Simulation summary

r²SCAN with HSE06 band edges + a polaron self-interaction correction predicts that Sc on Sn's site in rutile SnO2 in P42/mnm (remark: such peaks were too low in GaN; this method missed its lab check on levels) has an emission peak if radiative (electron capture at charge 0) of 0.96 eV.
r²SCAN with HSE06 band edges predicts that interstitial tantalum (Ta_i) in tetragonal HfO2 (remark: a lower state may be missing; an unsure finite-size correction; such peaks were too low in GaN) has an emission peak if radiative (hole capture at charge +3) of 2.84 eV.
r²SCAN with HSE06 band edges predicts that a silver atom occupying an aluminum lattice site (Ag_Al) in α-Al2O3 (remark: such peaks were too low in GaN) has an emission peak if radiative (electron capture at charge -1) of 2.69 eV.
r²SCAN with HSE06 band edges predicts that interstitial ruthenium (Ru_i) in tetragonal ZrO2 in P42/nmc (remark: a lower state may be missing; such peaks were too low in GaN) has an emission peak if radiative (electron capture at charge +3) of 2.54 eV.
r²SCAN+rVV10 with HSE06 band edges predicts that Y on Mo's site in 2H-MoS2 in P63/mmc (remark: the carriers may be the host's own; such peaks were too low in GaN; this method missed its lab check on levels) has an emission peak if radiative (electron capture at charge 0) of 1.29 eV.
r²SCAN with HSE06 band edges gives interstitial chlorine (Cl_i) in AlN (remark: a lower state may be missing; not converged with the cell's size; such peaks were too low in GaN) an emission peak if radiative (hole capture at charge -1) of 2.15 eV.
r²SCAN with HSE06 band edges predicts that a copper atom occupying a lithium lattice site (Cu_Li) in LiNbO3-type LiTaO3 (remark: such peaks were too low in GaN; this method missed its lab check on levels) has an emission peak if radiative (hole capture at charge 0) of 1.77 eV.
r²SCAN with HSE06 band edges gives interstitial Co in wurtzite GaN in P63mc (remark: a lower state may be missing; such peaks were too low in GaN) an emission peak if radiative (electron capture at charge +2) of 1.61 eV.
r²SCAN with HSE06 band edges gives an arsenic atom occupying a hafnium lattice site (As_Hf) in triclinic HfZrO4 in P-1 (chemically ordered alloy) (remark: such peaks were too low in GaN; this method missed its lab check on levels) an emission peak if radiative (electron capture at charge +1) of 0.94 eV.
r²SCAN+rVV10 with HSE06 band edges predicts that interstitial aluminum (Al_i) in rhombohedral GeTe (remark: a lower state may be missing; such peaks were too low in GaN; this method missed its lab check on levels) has an emission peak if radiative (hole capture at charge +2) of 0.23 eV.
r²SCAN+rVV10 with HSE06 band edges gives interstitial Cr in As2Se3 in C2/m (remark: a lower state may be missing; such peaks were too low in GaN; this method missed its lab check on levels) an emission peak if radiative (electron capture at charge +3) of 0.56 eV.
r²SCAN with HSE06 band edges + a polaron self-interaction correction predicts that a rhodium atom occupying an aluminum lattice site (Rh_Al) in AlAs (remark: such peaks were too low in GaN) has an emission peak if radiative (electron capture at charge +1) of 1.09 eV.
r²SCAN with HSE06 band edges + a polaron self-interaction correction gives a gadolinium atom occupying a tantalum lattice site (Gd_Ta) in B-Ta2O5 (remark: a charge may not be stable; such peaks were too low in GaN) an emission peak if radiative (electron capture at charge -1) of 2.18 eV.
r²SCAN+rVV10 with HSE06 band edges gives Hf on Ge's site in cristobalite-like GeSe2 in I-42d (remark: such peaks were too low in GaN) an emission peak if radiative (hole capture at charge -2) of 1.11 eV.
r²SCAN with HSE06 band edges gives a ruthenium atom occupying a titanium lattice site (Ru_Ti) in tetragonal perovskite BaTiO3 (remark: the perfect host is probably unstable at 0 K; a charge may not be stable; such peaks were too low in GaN) an emission peak if radiative (hole capture at charge 0) of 1.28 eV.
r²SCAN with HSE06 band edges predicts that interstitial oxygen (O_i) in monoclinic InAl7N8 in Cm (chemically ordered alloy) (remark: a lower state may be missing; such peaks were too low in GaN) has an emission peak if radiative (electron capture at charge +1) of 2.27 eV.